DFT results

HSE06 run on Al2O3 on InGaZnO4 (both amorphous), Al atom (bonded to 3 O at 1.72 to 1.87 Å and 1 N at 1.82 Å; bonded to the added N; 2.0 Å into the amorphous Al2O3 from the interface) at an O vacancy with added N (charge -1; 1.8 Å into the amorphous Al2O3 from the interface) in a stack (remark: one small model of the interface) finished: q_IAO(Al) in the ground state = 1.26 e
HSE06 run on ZrO2 on Al2O3 (both amorphous), Al atom (bonded to 5 O at 1.78 to 1.96 Å; 3.5 Å from the defect's centre; 2.3 Å into the amorphous Al2O3 from the interface) at interstitial H (charge +1; 1.8 Å into the amorphous Al2O3 from the interface) in a stack (remark: one small model of the interface) finished: q_IAO(Al) in the ground state = 1.32 e